Calculated properties

| Formula | Space group | System | Theory | Remark | Result |
|---|---|---|---|---|---|
| Hg₂Be₄Se₃Te₃ | P3m1, #156 | - | rSCAN | doubtful: the gap is so narrow that the bands may be inverted | orientationally averaged effective hole mass (harmonic average) 0.290 mₑ |
| C₈H₁₈N₄O₆ | P2₁/c, #14 | under 0.5 GPa | r²SCAN+rVV10 | - | orientationally averaged effective hole mass (harmonic average) 5.572 mₑ |
| perovskite MgGeO₃ | - | - | rev-vdW-DF2 | doubtful | orientationally averaged effective hole mass (harmonic average) 1.453 mₑ |
| Ag₂SiTe₃ | Cc, #9 | - | TASK | - | orientationally averaged effective hole mass (harmonic average) 0.305 mₑ |
| Cd₂Zn₂Se₃Te | C2, #5 | (001) plane strained biaxially by -0.5% | r2SCAN | doubtful: the result may have an error that comes from the set-up or the analysis | orientationally averaged effective hole mass (harmonic average) 0.243 mₑ |
| In3Al2B3P8 | P222 | +2% biaxial strain in the (010) plane, other dimensions held | PBEsol | - | orientationally averaged effective hole mass (harmonic average) 0.240 mₑ; elastic strain energy 9.641 meV/atom; average of the two in-plane principal stresses (tension taken as positive) 4.141 GPa |
| C₁₄H₁₂O₈S₄ | P1̄, #2 | -1% axial strain in the [001] direction | r²SCAN+D4 | - | orientationally averaged effective hole mass (harmonic average) 2.221 mₑ |
| Na₂PtS₂ | Immm, #71 | - | r2SCAN | - | orientationally averaged effective hole mass (harmonic average) 1.135 mₑ |
| Lu3BiO6 | R-3 | - | PBEsol | doubtful | orientationally averaged effective hole mass (harmonic average) 2.150 mₑ |
| MnTiF₆ | Fm3̄m, #225 | - | WC | - | orientationally averaged effective hole mass (harmonic average) 1.477 mₑ; maximum site-projected spin moment 4.422 μB; MAE (positive for easy axis) 0.000 meV/atom; MCA energy density (+ easy axis, − easy plane) 0.000 MJ/m³; μ_orb of the most magnetic element 0.003 μB |
| Sn₂MgO₃ | Pmn2₁, #31 | (001) plane strained biaxially by +2% | PBEsol | - | orientationally averaged effective hole mass (harmonic average) 0.545 mₑ; median energy of optical excitations 3.561 eV; elastic strain energy 2.214 meV/atom; average of the two in-plane principal stresses (tension taken as positive) 1.020 GPa |
| YSeF | P6₃/mmc, #194 | at the lattice parameters of YSF | r2SCAN | - | orientationally averaged effective hole mass (harmonic average) 0.465 mₑ |
| C₆H₈Cl₂N₂Ni | P2/c, #13 | - | optB86b-vdW+U | doubtful | orientationally averaged effective hole mass (harmonic average) 3.080 mₑ |
| CsRbSrH₄ | Cmcm, #63 | - | r2SCAN | - | orientationally averaged effective hole mass (harmonic average) 1.450 mₑ; arithmetic mean of the Voigt and Reuss shear moduli 10.36 GPa; Hill-averaged Young's modulus 25.56 GPa; Poisson's ratio (Hill) 0.234; longitudinal wave speed cL in a polycrystal 3.199 km/s |
| SrPb₂Hf₃O₉ | Cmmm, #65 | - | PBEsol | doubtful | orientationally averaged effective hole mass (harmonic average) 1.562 mₑ |
| Ac2SiI2 | P-3m1 | -1% biaxial strain in the (0001) plane | rMS-RPBEl | - | orientationally averaged effective hole mass (harmonic average) 0.464 mₑ |